First-principles data

Ag5CuSn2 in Pm, #6, uniaxial [001] strain of -3.6% by r²SCAN → calculated band gap 0.00 eV
ZrSiC2 in P63mc, #186 by PBEsol → volume per atom 13.1 Å3/atom